Computed values

* ZnInGaO4 (space group P21/m): HSE06+D3 calculated bandgap 2.9 eV [experimental value: ZnInGaO4 (R-3m): band gap 3.5 eV (single crystal)]
* tetragonal MnO₄Pr (space group I4₁/amd, No. 141): DFT (r2SCAN) incompressibility 121 GPa
* CdIn4Sb4Se (space group R3m), (11-20) surface: r²SCAN+rVV10 surface energy γ 0.5 J/m^2
* monoclinic As₃Mg₂PSn₂ (space group C2, No. 5), interstitial Ag atom: r²SCAN+rVV10 V(host + one Ag atom) − V(host) 22.4 Å³, difference in total cell magnetic moment (with minus without one interstitial Ag atom) 0.00 μB
* tetragonal AlO₆SbSr₂ (space group I4/m, No. 87): hybrid DFT (HSE06) calculated min. direct gap 4.16 eV, calculated band-gap energy (incl. SOC) 4.16 eV
* ScSe3 (space group P21/m): vdW-DF-cx E_f -1.0 eV/atom
* 1:2 ordered perovskite Ba₃CaNb₂O₉: G0W0 with spin-orbit coupling calculated bandgap 4.7 eV
* B-type Sc2O3 (space group C2/m): DFT (r2SCAN) E_f -3.8 eV/atom [experimental value: Sc2O3 (cubic, Ia-3): formation enthalpy -1909 kJ/mol]
* tetragonal BErFe (space group P4/nmm, No. 129): r²SCAN+rVV10 atomic volume 15 A^3/atom
* NiAs-type MgTe (space group P63/mmc): r²SCAN+rVV10 E_f -1.0 eV/atom [experimental value: MgTe (wurtzite (B4), P63mc): formation enthalpy -208 kJ/mol (298 K)]
* pseudobrookite-type O₅Ti₃: DFT (r2SCAN) incompressibility 195 GPa
* tetragonal As₄Ga₂GeZn (space group I-42m, No. 121): r²SCAN+rVV10 incompressibility 74 GPa